{"compound": "Sr3Lu4O9", "space_group": "R3", "method": "MACE-MPA-0 (machine-learned potential)", "formation energy [eV per atom]": -3.46}
{"compound": "(100)-oriented orthorhombic Ag2SiSe3 surface", "space_group": "Cmc2_1", "system": "thickness t = 6.0 Å", "method": "HSE", "calculated band gap [eV]": 2.44}
{"compound": "monoclinic WTi2SnS8", "space_group": "C2/m", "system": "neutral interstitial W (W_i), 36-atom host supercell", "method": "MS0", "density of states within about 0.4 eV of the Fermi level [states/eV per atom]": 0.297}
{"compound": "In2GaSb3", "space_group": "P3m1", "system": "Ge substituting for Sb (site 4 of 6), 1 in 18", "method": "r²SCAN", "calculated gap between filled and empty levels [eV]": 0.000}
{"compound": "monoclinic cuprous aluminum tetrabromide", "space_group": "C2", "method": "revM06", "onset of strong absorption (10 per μm) [eV]": 7.112, "reflectance at 589 nm [%]": 7.923, "refractive index at 589 nm": 1.784, "extinction coefficient at 589 nm": 0.000, "refractive index at 193 nm": 2.091, "extinction coefficient at 193 nm": 0.096}
{"compound": "tetragonal Mg3Si2", "space_group": "P4/mbm", "system": "Al substitutional on Si (AlSi), 1-in-16 replacement", "method": "r²SCAN", "substitution energy [eV]": 0.42}
{"compound": "tetragonal Sc5CuZn4", "space_group": "P4/mmm", "method": "MVS", "density of states within about 0.4 eV of the Fermi level [states/eV per atom]": 0.699}
{"compound": "MgMnAu2", "space_group": "Fm-3m", "system": "(110) surface, 9.0 Å film", "method": "GGA-PBEsol", "magnetic moment [μB per atom]": 1.03}